Calculated properties

Compound  Symmetry  Case  Theory  Electron affinity [eV]
Ag3PS4  Pmn21  (100) surface, 11.3 Å film  PBE  3.81
beta-germanium nitride(0001) surface  P6$_3$/m  7.7 Å thick  LDA  5.49